{"compound": "Y2Re2CSi2", "space_group": "C2/m, #12", "method": "PBEsol", "volume per atom [Å³ per atom]": 17}
{"compound": "Y3CoTe", "space_group": "P2_1/m, #11", "system": "shear strain of +3% between the [010] and [100] directions", "method": "HSE06", "remark": "doubtful: the cells may differ in a second way, such as a distortion that only some of them made, so their differences needn't come from the stated change", "density of electronic states g(E) within roughly 0.2 eV on either side of the Fermi level [states/eV per atom]": 0.378, "E(ε) − E(0) [meV/atom]": -1.223, "stress in shear [GPa]": 0.524}